First-principles data

compound & theory & remark & E_m of the Ir–vacancy complex on Ru sites, ∥ [1-210] [eV] & E_m of the Ir–vacancy complex on Ru sites, ∥ [10-1-1] [eV] \\
\hline
Ir transport along the (10-12)/[1-210] symmetric tilt grain boundary in hexagonal close-packed Ru & RPBE & the same calculation in r2SCAN missed its lab check & 2.12 & 2.54 \\